Formula; Space group; Case; Method; Calculated smallest direct gap [eV]; experiment
MgSnAs2; Pna21, #33; cell parameters taken from MgGeAs2; HSE06; 1.881; -
Sr2HfS4; Pbam, #55; +1% strain applied along the [010] axis; Hartree-Fock+SOC; 8.772; -
indium gallium zinc oxide; R3m, #160; uniaxial strain ∥ [0001]: +2%, transverse dimensions constant; PBEsol; 1.062; unstrained InGaZnO4 (R-3m): band gap 3.5 eV (single crystal)
ordered Ba0.5Sr0.5SnS2; P2/m, #10; cell parameters taken from BaSrSn2Se4; evGW0@r2SCAN; 2.046; -